Simulation summary

PBE+D4 predicts that Si₂P₂O (space group Cmc2₁, #36) (-1% biaxial strain in the (001) plane) (remark: doubtful: the k-points may have missed a band edge, or a crossing of bands) has an electron band mass of 0.38 mₑ.

PBE gives tin carbide (SnC₇) (space group P4̄3m, #215) a formation enthalpy of 1.31 eV per atom.